First-principles data

* UTaO5F in P-1, orbitals: F O Ta U: r2SCAN+rVV10 Ta-d weight at the VBM (freestanding layer) 0.0 %, monolayer VBM U(s) fraction 0.0 %, U-d weight at the VBM (freestanding layer) 0.0 %, share of U f at the top of a free layer's filled states 26 %, F s-orbital character of the CBM in the freestanding monolayer 0.0 %, F p-orbital character of the CBM in the freestanding monolayer 0.0 %